Simulation summary

The (100) surface of Ni2HfGe2 (I4/mmm) (7.6 Å film) was studied in r2SCAN, where its mean NN distance equals 2.397 Å, its extent of the slab's atomic coordinates along the surface normal equals 6.388 Å and its minimum atomic pair distance r_min equals 2.267 Å.
Zr substituting for Zn in stannite Cu2ZnSiTe4 (I-42m) (1 in 5) was studied in r2SCAN, where its substitution energy E_sub equals 0.54 eV.
Within PBEsol, Ti substituting for Ta (site 1 of 2) in TaRh (Pmma) (1 in 12) is found to have a substitution energy E_sub of -0.39 eV.
Within PBEsol, ordered Hf₀.₅Ti₀.₅WO₄ (#44) is found to have a K0 of 251 GPa.
Within TASK, the (001) facet of Ca₂N₃Nb (#15) (slab thickness = 10.5 Å) is found to have an electron affinity of 0.53 eV.
Hf2Sn2S7Se (Pm) was studied in r2SCANh, where its calculated widest band gap in the vicinity of the Fermi level equals 0.894 eV and its calculated electronic gap between occupied and empty levels equals 0.894 eV.
Within r2SCAN, a vanadium dopant on a titanium site in N₆Sc₃TaTi₂ (#12) (on 1 of 6 sublattice sites) (remark: doubtful) is found to have a substitution energy E_sub of 1.23 eV.
Within r2SCAN, the (010) facet of Fe₂NiPdPt₂ (#8) (slab thickness = 3.8 Å) is found to have a surface energy of 2.10 J/m2.
The (112̄0) facet of CHf₂In (#160) (slab thickness = 4.9 Å) was studied in HSE12s (remark: doubtful: it includes the strain energy of another functional's geometry), where its surface energy equals 2.33 J/m2.
The (100) facet of Ni₃Pt₄Sn (#139) (slab thickness = 7.8 Å) was studied in PBEsol, where its mean NN distance equals 2.569 Å, its extent of the slab's atomic coordinates along the surface normal equals 6.312 Å and its minimum atomic pair distance r_min equals 2.529 Å.
Within PBEsol+DMFT, Mn_Al (next to 6 Al and 8 Ru) in Al₃Ru₂ (#139) (on 1 of 15 sublattice sites) is found to have a largest screened d-shell local moment in the paramagnetic phase of 3.258 Bohr magnetons and a maximum equal-time d-shell moment of 3.502 Bohr magnetons.
Neutral V_Sb (site 4 of 4) in ordered In₀.₈Ga₀.₂P₀.₂Sb₀.₈ (#8) (30-atom cell, chemical potentials of the pure elements) was studied in HSE06 (remark: doubtful: it includes the strain energy of another functional's geometry), where its energy of formation equals 3.04 eV.
BiNb₅ (#65) was studied in AM05, where its calculated band gap equals 0.00 eV.
Within PBEsol, WSO2 (P4/mmm) is found to have a calculated band gap of 0.00 eV.
Within rMS-RPBEl, the (112̄0) facet of Br₆SnZr (#148) (slab thickness = 10.2 Å) is found to have a calculated band gap of 2.22 eV.
Within EAM (force field), Pt5Ni4Cu (P4/mmm) is found to have a cell volume per atom of 12.6 A^3/atom.
Within r2SCAN+rVV10, Ba₂Co₂LaO₈Ta (#123) is found to have a near-Fermi-level density of states (DOS, window half-width ≈ 0.4 eV) of 0.127 states/eV per atom, a spin polarization P close to the Fermi level of -37.52 % and a largest local spin magnetic moment μ_spin of 2.410 Bohr magnetons.
Within PBEsol, neutral V_Sc in Hf₂P₄ScY (#10) (32 atoms per supercell) is found to have a near-Fermi-level density of states (DOS, window half-width ≈ 0.4 eV) of 0.277 states/eV per atom.
Within HSE06, the (001) facet of Ga₂IrSc (#11) (slab thickness = 14.4 Å) (remark: doubtful: it includes the strain energy of another functional's geometry) is found to have a surface energy of 1.26 J/m2.
Neutral Pd_Te (site 1 of 5) in Pd₃Te₁₀Zr₂ (#2) (30-atom cell, chemical potentials of the pure elements) was studied in LDA (remark: doubtful: it includes the strain energy of another functional's geometry), where its energy of formation equals 1.43 eV.
The (100) facet of InN₆Sc₂Y₃ (#12) (slab thickness = 5.0 Å) was studied in HSE12, where its calculated band gap equals 0.43 eV.
Within HSE06, the (100) facet of Ba₅Mg (#12) (slab thickness = 6.8 Å) is found to have an E_vac − EF of 2.41 eV.
Neutral V_Se (site 4 of 7) in Pt₃S₃Se₇Sn₂ (#156) (45-atom cell, chemical potentials of the pure elements) was studied in HSE06 (remark: doubtful: it includes the strain energy of another functional's geometry), where its energy of formation equals 1.99 eV.
Cd substituting for Cu in CuNO3 (R-3c) (1 in 8) was studied in PBEsol, where its substitution energy E_sub equals -0.44 eV.
The (010) facet of GeNiPt₅Si₂ (#38) (slab thickness = 5.8 Å) was studied in BEEF-vdW (remark: doubtful: it includes the strain energy of another functional's geometry), where its surface energy equals 1.56 J/m2.
GeInNi (#216) was studied in HSE06, where its near-Fermi-level density of states (DOS, window half-width ≈ 0.4 eV) equals 0.294 states/eV per atom.
The (100) facet of Ca₂Ga₂Sr (#139) (slab thickness = 9.7 Å) was studied in r2SCAN+SOC (remark: doubtful: it includes the strain energy of another functional's geometry), where its surface energy equals 0.54 J/m2.
Se_I in I₆Na₂Tc (#148) (on 1 of 24 sublattice sites) was studied in HSE06 (remark: doubtful: it includes the strain energy of another functional's geometry), where its substitution energy E_sub equals -0.66 eV.
Within r2SCAN, a neutral H interstitial in YZr3N4 (Cmmm) (32-atom cell, from the pure elements) is found to have an energy of formation of 1.14 eV.
Within r2SCAN, neutral V_Zr (site 3 of 5) in InNZr₄ (#10) (24-atom cell, chemical potentials of the pure elements) is found to have an energy of formation of 2.03 eV.
Within M05, a neutral Al interstitial in InAlS3 (C2/m) (30-atom cell) (remark: doubtful: a hybrid seldom loses a moment, so this one has probably kept a false state from its start) is found to have a calculated widest band gap in the vicinity of the Fermi level of 1.438 eV, a calculated electronic gap between occupied and empty levels of 0.000 eV, a net spin magnetic moment per cell of 0.000 Bohr magnetons and a largest local spin magnetic moment μ_spin of 0.000 Bohr magnetons.
Within r2SCAN, Al_As (site 2 of 3) in As₄Co₃CuLa₂ (#115) (doped with 5% aluminum) is found to have an a-axis length of 4.217 Å, a lattice parameter c of 9.659 Å, an average of the 4 shortest interatomic distances from the doping site of 2.431 Å and a relative variation of the volume per atom of -0.084 %.